HSE06 run on AgGa3Sr2 in Fmmm, no. 69, Al at the Ga position (site 1 of 2), substituted fraction x = 1/18 finished: near-Fermi-level density of states (DOS, window half-width ≈ 0.4 eV) = 0.476 states/eV per atom
PBEsol run on HfRu3Sc2 in P-3m1, no. 164, neutral Ru vacancy (next to 4 Hf and 4 Sc), 36-atom supercell finished: near-Fermi-level density of states (DOS, window half-width ≈ 0.4 eV) = 0.655 states/eV per atom